Computed values

DFT-HSE06 predicts that an arsenic interstitial in rhombohedral MoS2 (remark: a lower state may be missing; a charge may not be stable; this method missed its lab check) has a (2+/3+) level relative to the valence band maximum of 0.23 eV, a (2+/3+) level's depth below the conduction band minimum of 1.11 eV, a (+/2+) level relative to the valence band maximum of 0.33 eV and a (+/2+) level's depth below the conduction band minimum of 1.00 eV.
HISS gives a calcium dopant on a silicon site in 4H-SiC (Si_k site, net magnetic moment 1 μB when the charge is +1 and 2 μB when it is 0) (remark: the spin is unsure; may be a broken-symmetry spin state; this method missed its lab check) a (0/+) level relative to the valence band maximum of 0.90 eV and a (0/+) level's depth below the conduction band minimum of 2.79 eV.
DD-RSH-CAM predicts that a platinum dopant on a tantalum site in B-Ta2O5 (remark: spin-orbit coupling matters here, and is left out; less sure for a partly filled d or f shell; a charge may not be stable) has a (+/2+) level relative to the valence band maximum of 1.54 eV, a (+/2+) level's depth below the conduction band minimum of 4.11 eV, a (0/+) level relative to the valence band maximum of 1.76 eV and a (0/+) level's depth below the conduction band minimum of 3.89 eV.
DFT-HSE06 predicts that a hydrogen interstitial in Si2CN4 (space group Aea2) (remark: a lower state may be missing; the host's gap may be too narrow) has a (-/+) level relative to the valence band maximum of 2.81 eV and a (-/+) level's depth below the conduction band minimum of 3.00 eV.
r²SCAN with HSE06 band edges predicts that a lithium dopant on a zirconium site in m-ZrO2 (remark: an unsure finite-size correction; the host's gap may be too narrow; the carriers probably lie mostly on the host's atoms) has a (3-/-) level relative to the valence band maximum of 1.58 eV and a (3-/-) level's depth below the conduction band minimum of 3.63 eV.
DD-r²SCAN predicts that a carbon dopant on an oxygen site complexed with a missing oxygen atom in baddeleyite-type HfO2 (minimum-energy configuration at every charge state) (remark: its two charges lie on unlike sites or axes; not checked against measurements) has a (2-/-) level relative to the valence band maximum of 5.42 eV, a pressure derivative of the (-1/-2) level position above the valence-band maximum of 10 meV/GPa and a pressure coefficient of the energy separation from the (-1/-2) level up to the CBM of -3 meV/GPa.
HISS gives a rhodium interstitial in wurtzite GaN (spin magnetic moments of 0 and 1 μB in charge states +3 and +2, respectively) (remark: this method missed its lab check) a (2+/3+) level relative to the valence band maximum of 1.17 eV and a (2+/3+) level's depth below the conduction band minimum of 2.89 eV.
r²SCAN+rVV10 predicts that carbon atom replacing selenium in a free-standing 1T-HfSe2 monolayer (remark: a shallow level, mostly set by the cell's size; depends on the cell's size; one charge is never the lowest in HSE06 (negative U); such values missed their lab check) has a (2-/-) level relative to the valence band maximum of 0.49 eV, a (2-/-) level's depth below the conduction band minimum of 0.47 eV and a defect level ε(-1/-2) with respect to the vacuum level of -5.41 eV.